{"formula": "VCo2Ni", "sg": "R-3m", "case": "(0001) surface", "xc": "RPBE", "remark": "on the VCo3 side of (0001), next to Co and V", "energy of H2S's fragments side by side in RPBE [eV]": -1.72}